DFT results

* wurtzite AlN (space group P63mc), Zr on Al's site next to a vacancy of N, charge 0, spin 1, about Cs symmetry, nucleus: N with 4 Al at 1.88 to 1.92 Å, 3.64 Å from the atom with the most spin, mean of 2 alike: r2SCAN on HSE06 geometries e²Qq/h (¹⁴N) 0.19 MHz, Voronoi spin population of the atom 0.049 electrons